fluorinated bixbyite Y2O3(111) at a bridging F coverage of 3.1 nm⁻², surface Y atom (bonded to 5 O, and to 2 O of the adsorbate; 1.4 Å below the adsorbate-free surface's top heavy atom) beside reacted hexafluoroacetylacetone (enol) (split into C5HF6O2 (on Y) and H (on O)), coverage 0.52 × 10¹⁴ cm⁻²; HSE06 ΔSCF on r2SCAN+rVV10 geometries (remark: its lab check passed, but had no case like this; its calibration, in a metal, may not carry over; other products may be lower; less sure for a transition metal in a compound); binding energy Eb of the yttrium 3d5/2 level with respect to the vacuum level of the surface without adsorbates (calibrated to one measured line) 161.61 eV